Calculated properties

Formula; Symmetry; Functional; K0 [GPa]
Mn2FeB2; P4/mbm; r2SCAN meta-GGA; 222
triclinic OsCd₈Hg₃Te₁₂; P1; r2SCAN+rVV10; 43